Computed values

1. C16H22Br6F2As2Sn [P-1]: rVV10 bulk modulus 11 GPa
2. Cd₂SeTe [#156]: MACE-MPA-0 (machine-learned potential) bulk modulus 36 GPa
3. Zr-Fe-In compound Zr₂FeIn₃ [#194], with the lattice vectors of Zr₂FeAl₃: MACE-MPA-0 (machine-learned potential) bulk modulus 251 GPa
4. HgS [R3m]: PET-OMat-S (machine-learned potential) bulk modulus 49 GPa [observed: HgS (phase not stated): bulk modulus 68.6 GPa]
5. SrSe2 [C2/c]: PET-OMAD-S (machine-learned potential) bulk modulus 36 GPa
6. 1T-PdSe2 [P-3m1]: r2SCAN+D3(BJ) bulk modulus 63 GPa
7. cadmium zirconium selenide CdZr₃Se [#63]: r²SCAN bulk modulus 103 GPa
8. potassium calcium hydride K₂CaH₄ [#139]: DFT-LDA bulk modulus 24 GPa
9. potassium barium arsenide KBaAs [#216]: GGA-PBEsol bulk modulus 24 GPa
10. TaNbMo2 [Pmmm]: MACE-MPA-0 (machine-learned potential) bulk modulus 250 GPa
11. Rh-Co-Zn-Al compound RhCoZnAl [#216]: vdW-DF3-opt1 bulk modulus 195 GPa
12. Zr3Se [Cmcm]: MACE-MPA-0 (machine-learned potential) bulk modulus 129 GPa
13. iridium silicide Ir₃Si₂ [#164]: MACE-MPA-0 (machine-learned potential) bulk modulus 258 GPa
14. Pd2Sn [Cmc21]: r²SCAN bulk modulus 138 GPa
15. Eu-Ni-In compound EuNi₂In₂ [#12]: HSE bulk modulus 62 GPa
16. MgCo2B2 [I4/mmm]: HSE12s bulk modulus 161 GPa
17. Zr-Ti-Hg compound Zr₂Ti₂Hg [#65]: r²SCAN bulk modulus 103 GPa
18. LuCe₃Te₂SeS [#6]: MACE-MPA-0 (machine-learned potential) bulk modulus 59 GPa
19. Mn-Fe-Co-Pt compound MnFeCo₃Pt₃ [#99]: MACE-MPA-0 (machine-learned potential) bulk modulus 204 GPa
20. hafnium scandium nitride Hf₂ScN [#194]: MACE-MPA-0 (machine-learned potential) bulk modulus 120 GPa
21. Gd₄GeAsSe₂ [#10]: PET-OMat-S (machine-learned potential) bulk modulus 61 GPa
22. BaLaKS3 [Cmcm], on the lattice of BaLaAgS3: GGA-PBEsol bulk modulus 53 GPa
23. La₅SeP₄ [#166]: PET-MAD-S 1.6 (machine-learned potential) bulk modulus 68 GPa
24. Ag5Cd2 [P-1]: PET-MAD-S 1.6 (machine-learned potential) bulk modulus 76 GPa
25. ScOs2Ge2 [I4/mmm]: r²SCAN bulk modulus 174 GPa
26. Eu-Ni-Ga compound EuNi₂Ga [#194]: SevenNet-l3i5 (machine-learned potential) bulk modulus 72 GPa
27. Zr-Pt-Pd compound Zr₂Pt₃Pd₃ [#47]: SevenNet-l3i5 (machine-learned potential) bulk modulus 191 GPa
28. Ag-Au compound Ag₉Au [#83]: SevenNet-0 (machine-learned potential) bulk modulus 95 GPa
29. MoTi₃Si₄C₈ [#160]: PET-OMat-S (machine-learned potential) bulk modulus 180 GPa
30. Fe-Co-Pt compound Fe₂CoPt [#187]: MACE-MPA-0 (machine-learned potential) bulk modulus 167 GPa
31. gallium telluride Ga₂Te₃ [#44]: CHGNet 0.3.0 (machine-learned potential) bulk modulus 16 GPa
32. HfTa2SiC4 [R3m]: SevenNet-l3i5 (machine-learned potential) bulk modulus 255 GPa